{"formula": "AlH₂Cl(a) → AlH₂(a) + Cl(a) on RuAl(110)-Al/Ru", "xc": "r2SCAN+rVV10//rev-vdW-DF2", "remark": "the same calculation in rev-vdW-DF2 missed its lab check; the slab's lower magnetic state isn't used", "reaction barrier measured from the adsorbed reactant [eV]": 1.16, "apparent activation barrier, referenced to the gas-phase reactant [eV]": -3.18}
{"formula": "elementary step CH₂CNHCH₂* + * → CH₂CNHCH* + H* on Ni(111)", "xc": "optB88-vdW//rev-vdW-DF2", "remark": "the same calculation in rev-vdW-DF2 missed its lab check", "reaction barrier measured from the adsorbed reactant [eV]": 0.62}
{"formula": "reaction cyclo[C(CH3)(CHC(CH3)(O))OSi]* → SiOC(CH3)(CHC(CH3)(O))* on Rh(100)", "xc": "RPBE//rev-vdW-DF2", "remark": "further bonds break past the saddle", "reaction barrier measured from the adsorbed reactant [eV]": 1.34}
{"formula": "decomposition of surface-bound BH₃ to surface-bound BH₂ and H on Mo(110) with 4.5 coadsorbed N(CH₃)₂ per nm²", "case": "A = 1.12 nm²", "xc": "rev-vdW-DF2", "remark": "this method missed its lab check on clean surfaces' barriers; the layer rearranges into a higher form than its reference, and a lower one may exist", "reaction barrier measured from the adsorbed reactant [eV]": 0.19, "activation energy of the reverse reaction from the separately adsorbed products [eV]": 0.43, "ΔE_a,app (covered − clean), with gas-phase reference states [eV]": 0.43}
{"formula": "the reaction HCOOH* → COOH* + H* on Ir(111) precovered with 1.9 acac per nm²", "case": "1.61 nm² cell, acac: acetylacetonate", "xc": "optB88-vdW//rev-vdW-DF2", "remark": "the same calculation in rev-vdW-DF2 missed its lab check on clean surfaces' barriers", "reaction barrier measured from the adsorbed reactant [eV]": 0.56, "activation energy of the reverse reaction from the separately adsorbed products [eV]": 1.34}
{"formula": "reaction AlH(Me-amd)* → Al(Me-amd)* + H* on Al/Cu-terminated θ-CuAl2(101)", "case": "Me-amd: N,N'-dimethylacetamidinate", "xc": "rev-vdW-DF2", "remark": "this method missed its lab check", "reaction barrier measured from the adsorbed reactant [eV]": 0.22}
{"formula": "the reaction SiCl2N(CH3)2* → N(CH3)2* + SiCl2* on Si-terminated Mo5Si3(110)", "xc": "optB88-vdW//rev-vdW-DF2", "remark": "the same calculation in rev-vdW-DF2 missed its lab check", "reaction barrier measured from the adsorbed reactant [eV]": 0.62}
{"formula": "RuO₄* → RuO₃* + O* on a RuSi(110) slab (CsCl type, Ru/Si-terminated) with a preadsorbed I coverage of 4.1 nm⁻²", "case": "A = 0.97 nm²", "xc": "rev-vdW-DF2", "remark": "this method missed its lab check on clean surfaces' barriers; the surface itself rearranges; the layer rearranges into a higher form than its reference, and a lower one may exist; an earlier saddle may be higher", "reaction barrier measured from the adsorbed reactant [eV]": 0.04, "apparent activation barrier, referenced to the gas-phase reactant [eV]": -3.65, "ΔE_a,app (covered − clean), with gas-phase reference states [eV]": 0.20}
{"formula": "the reaction Si2Cl6* → SiCl2SiCl3* + Cl* on Si-terminated NbSi2(10-12) precovered with 13.7 F per nm²", "case": "1.53 nm² cell", "xc": "r2SCAN+rVV10//rev-vdW-DF2", "remark": "the same calculation in rev-vdW-DF2 missed its lab check on clean surfaces' barriers; the surface itself rearranges; may include a further rebuilding of the surface", "reaction barrier measured from the adsorbed reactant [eV]": 2.26, "apparent activation barrier, referenced to the gas-phase reactant [eV]": 1.66}
{"formula": "Cl loss from Ta(CH₃)₃Cl₂* to give Ta(CH₃)₃Cl* and Cl* on the Al-terminated (110) facet of Al₃Ta already carrying 17.2 H adatoms per nm²", "case": "A = 1.4 nm²", "xc": "RPBE//rev-vdW-DF2", "remark": "the surface itself rearranges; the layer rearranges into a higher form than its reference, and a lower one may exist; the barrier may be too high, as the path starts above the reactants' lowest state; the search may have missed a lower arrangement of the layer; may include a further rebuilding of the surface; the reactant is unbound in this method, so this means little", "reaction barrier measured from the adsorbed reactant [eV]": 0.93}
{"formula": "HfH(NH₂)Cl₂* → HfHCl₂* + NH₂* on Hf/N-terminated HfN(100)", "xc": "rev-vdW-DF2", "remark": "this method missed its lab check", "reaction barrier measured from the adsorbed reactant [eV]": 1.57}
{"formula": "fragmentation of adsorbed Al(CH₃)F₂ into AlF₂ and CH₃ adspecies on Al-terminated NiAl(100)", "xc": "optB88-vdW//rev-vdW-DF2", "remark": "the same calculation in rev-vdW-DF2 missed its lab check", "reaction barrier measured from the adsorbed reactant [eV]": 0.61, "apparent activation barrier, referenced to the gas-phase reactant [eV]": -1.98}